{"formula": "Cl-capped silicon (100)-(2×1) surface, one Cl on each atom of the dimers", "case": "reaction Cl* + GeH4 → H* + GeH3Cl, 1.18 nm² supercell, gas pressure 10 Pa", "xc": "transition-state theory on optB88-vdW//r2SCAN+rVV10", "remark": "r2SCAN+rVV10 missed its lab check on sticking probabilities", "Arrhenius activation energy of the reaction from the adsorbed state at 250 °C [eV]": 1.52, "log10 of the surface reaction rate constant relative to the adsorbed state, k in s⁻¹, T = 250 °C": -3.7, "log10(k_−1/s⁻¹) for the reverse step at 250 °C": 2.1, "log10 of the reaction probability at 250 °C": -16.1}
{"formula": "SiMe3(OMe) adsorbed on TiN(111), with a full layer of O in the places of the next N", "case": "coverage 1.08 per nm², intact", "xc": "RPA@PBEsol//r2SCAN+rVV10", "remark": "not checked against measurements; an idealized termination; a bond of the surface opens", "E_slab+ads − E_slab − E_ads,free [eV]": -0.69}
{"formula": "monoclinic hafnium oxide", "sg": "No. 14", "case": "vacancy–S complex (VO–SO), charge 0, on the O site with 3 Hf at 2.04 to 2.14 Å, atom: S with 5 Hf at 2.36 to 3.21 Å and 7 O at 2.68 to 2.96 Å, part of the defect", "xc": "r²SCAN", "ground-state partial charge on sulfur from Bader analysis [e]": -1.18}
{"formula": "glassy InGaZnO4", "case": "In atom (neighbours O at 2.15, 2.15, 2.19, 2.19, 2.23 and 2.24 Å; nearest metal Ga at 2.96 Å; 4.83 Å from the defect) at an O vacancy (charge +1; the missing O was bonded to 1 In, 1 Ga and 1 Zn; nearest metals Ga at 1.7 Å, Zn at 2.1 Å, In at 2.2 Å, Zn at 2.8 Å and Zn at 3.0 Å)", "xc": "HSE06 on r2SCAN geometries", "remark": "not checked against measurements; a learned potential made the glass; this method's Ga and In couplings were 30 to 70% too small in two measured radicals; the isotropic part lacks core polarization; this form is never the stable one in HSE06", "isotropic hyperfine parameter a for In-115 [MHz]": 32.3, "principal value of A(¹¹⁵In) with the smallest magnitude [MHz]": 31.0, "¹¹⁵In hyperfine interaction along the principal axis of second-strongest coupling [MHz]": 31.0, "largest-magnitude eigenvalue of the In-115 hyperfine matrix [MHz]": 35.0}
{"formula": "dried amorphous SiO2 surface with strained, exposed Si and a free OH density of 1.4 nm⁻²", "case": "intact adsorbed HexSH, surface coverage 0.69 nm⁻²", "xc": "r2SCAN on r2SCAN+rVV10 geometries", "remark": "one small patch, and a learned potential made the glass; the surface is metastable, as it has a lower form", "adsorption-induced vacuum level shift ΔE_vac (relative to the surface without adsorbate) [eV]": -0.73}
{"formula": "gas-phase reaction GeF4(SMe2) → GeF4 + Me2S", "xc": "ωB97M(2)//PBE0-D3(BJ)", "remark": "not checked against measurements", "reaction enthalpy for bond cleavage at 298 K [kJ mol⁻¹]": 40.2}
{"formula": "a parallel bilayer of H-MoTe2 sliding from AbA BcB to AbA CaC stacking", "case": "under a vertical pressure of 0.5 GPa, sites lettered from the bottom, anions in capitals", "xc": "r2SCAN+rVV10", "remark": "not checked against measurements", "fixed lattice constant (a = a_monolayer) [Å]": 3.536, "change in the electrostatic potential rise from the vacuum below to the vacuum above [mV]": 120.5, "out-of-plane 2D switchable polarisation (magnitude of ΔPz/2) [pC/m]": 0.534, "sliding energy barrier [meV per unit cell]": 22.86, "activation energy per unit area for layer sliding [meV/Å²]": 2.110, "peak interlayer shear stress τ_max [MPa]": 522}
{"formula": "0.25 ML O(hcp)/Ru(0001)-(2×2)", "case": "C atom (in CH3; bonded to 3 H, and to 3 Ru of the surface) of reacted AlMe3 (split into C2H6Al (on O and Ru) and CH3 (on Ru)), surface coverage 0.99 nm⁻²", "xc": "RPBE ΔSCF on r2SCAN+rVV10 geometries", "remark": "its lab check passed, but had no case like this; other products may be lower", "binding energy Eb of the carbon 1s level with respect to the Fermi energy after calibration to one experimental line [eV]": 283.93}
{"formula": "a free-standing (001) film of 5 cation layers cut from θ (C2/m) Al2O3", "case": "indexed on a 11.8 × 2.9 × 5.6 Å cell, bare", "xc": "HSE06 on r2SCAN+rVV10 geometries", "remark": "not checked against measurements", "specific surface energy (mean of both faces) [J m⁻²]": 2.0, "energy relative to the bulk α (corundum, R-3c) phase [meV per cation]": 465.4, "energy of the crystal that it was cut from relative to the bulk α (corundum, R-3c) phase [meV per cation]": 44.9, "size of the vacuum-level shift from one face to the other [eV]": 0.34}
{"formula": "the reaction H2O* + F* → HF* + OH* on Mo(111)", "xc": "harmonic transition-state theory on rev-vdW-DF2", "remark": "this method missed its lab check on barriers; a lower minimum lies just before the saddle", "common logarithm of the rate constant of the forward reaction in s⁻¹ per site, at 200 °C and unit coverages": 6.4, "common logarithm of the rate constant of the forward reaction in s⁻¹ per site, at 300 °C and unit coverages": 7.4, "common logarithm of the rate constant of the forward reaction in s⁻¹ per site, at 400 °C and unit coverages": 8.1}
{"formula": "clean W(110) surface", "case": "C atom (bonded to H and 2 C, and to 2 W of the surface; one of 2 alike) of intact adsorbed (2,4-dimethylpentadienyl)(ethylcyclopentadienyl)ruthenium, surface coverage 0.88 nm⁻²", "xc": "r2SCAN ΔSCF on r2SCAN+rVV10 geometries", "remark": "its lab check passed, but had no case like this; partly dissociated, with a bond stretched by over 18%", "binding energy Eb of the carbon 1s level with respect to the Fermi energy after calibration to one experimental line [eV]": 284.35}